First-principles data

Within r2SCANh, α-PbO2-type SnO2 [Pbcn] is found to have an E$_{form}$ of -1.85 eV per atom. As measured, SnO2 (tetragonal, P42/mnm) has a formation enthalpy of -580.7 kJ/mol (298 K).
Within r²SCAN, triclinic Bi12 O28 Re1 Ta3 [P1, #1] is found to have an E$_{form}$ of -1.78 eV per atom.
tetragonal C1 N27 Sc27 [I4mm, #107] was studied in r²SCAN, where its E$_{form}$ equals -2.05 eV per atom.
α-Al$_4$SiC$_4$ was studied in r2SCANh, where its E$_{form}$ equals -0.20 eV per atom.